Calculated properties

oxygen vacancy with 2 incorporated hydrogen atoms near the interface of amorphous SiO₂ on amorphous InGaZnO₄, 5.6 Å into the amorphous SiO2 from interface 1 by TASK (remark: one site in one model; one charge is only metastable; the passivant doesn't stay bonded at the defect; the same calculation in HSE06 missed its lab check) => +3/+2 CTL referenced to the VBM of amorphous InGaZnO₄ -0.20 eV